We ran GGA-PBEsol on YCrF₆ in R3̄, rhombohedral and found that its largest local spin magnetic moment μ_spin is 2.489 μB. We ran PBEsol+U on Mn₂GeSe₄ in I4̄2m, tetragonal and found that its largest local spin magnetic moment μ_spin is 4.395 μB.